Within GGA-PBEsol, the (40-41) surface plane of cobalt metal (Co) (space group P6_3/mmc) (vicinal, unreconstructed, terrace plane: (10-10), terrace termination: short d12, edge termination: 2nd lowest PBEsol energy, min. CN: 6 (Co)) (remark: not checked against measurements) is found to have a specific surface energy of 2.95 J m⁻². In the lab, Co (phase not stated) shows a mean surface energy of 1.95 J/m² (at melting point).